First-principles data

RPBE//rev-vdW-DF2 predicts that the reaction Ni(iPr-dad)2* → Ni(CH3CH(CH3)NCHCHNC(CH3)CH3)(iPr-dad)* + H* on Al-terminated Ni2Al3(10-11) (iPr-dad: 1,4-diisopropyl-1,4-diazabutadiene) (remark: a reactant or product has no intact minimum) has an activation barrier from the adsorbed reactant of 1.03 eV and an energy of the transition state relative to the gas-phase reactant of 0.95 eV.